DFT results

With LAK on r²SCAN geometries, we obtain for the F-43m phase of AlSb with Mg-for-Al substitution at 6.25% of the Al positions (doping level 1.1×10²¹ cm⁻³) (periodically repeated neutral impurity, at the pure host's r2SCAN+rVV10 lattice constants, SOC not included) (remark: not checked against measurements) a rigid-band Fermi energy measured downward from the valence band edge of the dopant-free host at matched hole density of 0.281 eV and a rigid-band density of states at the Fermi level of the undoped host at the same hole concentration of 6.1e+21 per eV per cm³.

Calculations on SiGe (F-43m) with Cd on 6.25% of the Ge sites (1.5×10²¹ cm⁻³) (ordered alloy, periodic array of neutral dopants, at the undoped r2SCAN lattice, no spin-orbit coupling) with r²SCAN (remark: not checked against measurements) yield a rigid-band Fermi energy measured downward from the valence band edge of the dopant-free host at matched hole density of 0.673 eV and a rigid-band density of states at the Fermi level of the undoped host at the same hole concentration of 7.8e+21 per eV per cm³.

With r²SCAN, we obtain for the F-43m CdTe host with sodium incorporated at 1.56% of the cadmium lattice positions (2.3×10²⁰ cm⁻³) (periodically repeated neutral impurity, at the pure host's r2SCAN+rVV10 lattice constants, SOC not included) (remark: not checked against measurements) a rigid-band Fermi energy measured downward from the valence band edge of the dopant-free host at matched hole density of 0.081 eV and a rigid-band density of states at the Fermi level of the undoped host at the same hole concentration of 4.3e+21 per eV per cm³.

Calculations on the P-4m2 phase of GaAlAs2 with beryllium substituted for 6.25% of its gallium atoms (6.8×10²⁰ dopants per cm³) (ordered-alloy model without spin-orbit coupling, periodic arrangement of neutral dopant atoms, undoped bulk r2SCAN cell dimensions) with HSE06 on r²SCAN geometries (remark: not checked against measurements) yield an E_V − E_F of 0.193 eV and a depth of the Fermi level below the CBM of 2.014 eV.